First-principles data

crystal, symmetry, case, method, remark, result
an extra Ru atom in amorphous GeO2, -, Fermi level at mid-gap, HSE06 on r2SCAN geometries, not checked against measurements; a learned potential made the glass; a higher charge may be more stable, most stable charge state 1 e
added Co atom in a-ZnSnO₃, -, Fermi energy at midgap, r2SCAN+rVV10 on r2SCAN geometries, not checked against measurements; a learned potential made the glass; charge or spin leaves the guest in some cells, most stable charge state 2 e
SiC (carborundum), P6₃mc, "Si-site As at an a-type TED, 4H, Burgers vector b = 1/3⟨11-20⟩, dislocation line ∥ [0001], (11̄00) glide plane, most stable core found, one defect every 10.1 Å along the dislocation", HSE06 on r2SCAN geometries, not checked against measurements, "most stable charge state at the dislocation core with the Fermi level at mid-gap 0.00 e; ground-state charge of the defect in bulk material away from the dislocation, E_F at the middle of the band gap 1 e; (+1/0) transition level above the bulk valence band maximum for the defect at the dislocation core 1.17 eV; (0/-1) transition level above the bulk valence band maximum for the defect at the dislocation core 1.57 eV"
GaSb (gallium(III) antimonide), F4̄3m, "interstitial beryllium at the 90° Shockley partial with an gallium core, Burgers vector 1/6⟨112⟩, line along ⟨110⟩, glide plane (111), core structure: glide set, with the double-period reconstruction, one defect per 17.3 Å of line", HSE06 on r2SCAN geometries, not checked against measurements; an electronic state is unsure, "most stable charge state at the dislocation core with the Fermi level at mid-gap 0.00 e; ground-state charge of the defect in bulk material away from the dislocation, E_F at the middle of the band gap 0.00 e; (+2/0) transition level above the bulk valence band maximum for the defect at the dislocation core 0.30 eV"
GaAs (gallium monoarsenide), F4̄3m, "As-site Se in the core of the 90° As-core Shockley partial, Burgers vector 1/6⟨112⟩, line along ⟨110⟩, glide plane (111), core structure: glide set, with the double-period reconstruction, one defect per 16.0 Å of line", HSE06 on r2SCAN geometries, not checked against measurements, "most stable charge state at the dislocation core with the Fermi level at mid-gap -1 e; ground-state charge of the defect in bulk material away from the dislocation, E_F at the middle of the band gap 1 e"
an extra La atom in amorphous GeO2, -, Fermi level at mid-gap, PBEsol on r2SCAN geometries, not checked against measurements; a learned potential made the glass, most stable charge state 1 e
Si (elemental silicon), Fd3̄m, "Si-site Cd impurity at the 90-degree Shockley partial dislocation, Burgers vector 1/6⟨112⟩, line along ⟨110⟩, glide plane (111), core structure: glide set, with the single-period reconstruction, one defect per 15.4 Å of line", HSE06 on r2SCAN geometries, not checked against measurements, "most stable charge state at the dislocation core with the Fermi level at mid-gap 0.00 e; ground-state charge of the defect in bulk material away from the dislocation, E_F at the middle of the band gap -1 e; (0/-1) transition level above the bulk valence band maximum for the defect at the dislocation core 0.84 eV; (-1/-2) transition level above the bulk valence band maximum for the defect at the dislocation core 0.93 eV; +1/0 charge-state transition energy in the bulk crystal, away from the dislocation, referenced to the bulk valence band edge 0.20 eV; 0/-1 charge-state transition energy in the bulk crystal, away from the dislocation, referenced to the bulk valence band edge 0.47 eV"
an extra Fe atom in amorphous InGaZnO4, -, Fermi level at mid-gap, HSE06 on r2SCAN geometries, not checked against measurements; a learned potential made the glass, most stable charge state 3 e
an extra Zr atom in amorphous InGaZnO4, -, Fermi level at mid-gap, DFT (r2SCAN), "not checked against measurements; a learned potential made the glass; the cell was lower at charge +3, which isn't counted", most stable charge state 4 e
added Rh atom in a-La₂Si₂O₇, -, Fermi energy at midgap, r2SCAN+rVV10 on r2SCAN geometries, not checked against measurements; a learned potential made the glass, most stable charge state 1 e
InP, F-43m, "P vacancy at the In core of the 30° Shockley partial, Burgers vector 1/6⟨112⟩, line along ⟨110⟩, glide plane (111), core structure: glide set, with its core atoms paired along the line, one defect per 16.7 Å of line", HSE06 on r2SCAN geometries, not checked against measurements, "equilibrium charge state q at the dislocation core for E_F = E_VBM + 65% of E_g 1 e; equilibrium charge state q in the bulk for E_F = E_VBM + 65% of E_g 1 e; +3/+1 charge-state transition energy in the bulk crystal, away from the dislocation, referenced to the bulk valence band edge 0.28 eV; +1/-1 charge-state transition energy in the bulk crystal, away from the dislocation, referenced to the bulk valence band edge 1.07 eV"
ZnTe, F-43m, "S on Te's site at the Zn core of the 30° Shockley partial, Burgers vector 1/6⟨112⟩, line along ⟨110⟩, glide plane (111), core structure: glide set, unreconstructed, one defect per 17.3 Å of line", HSE06 on r2SCAN geometries, not checked against measurements, "most stable charge state at the dislocation core with the Fermi level at mid-gap 0.00 e; ground-state charge of the defect in bulk material away from the dislocation, E_F at the middle of the band gap 0.00 e"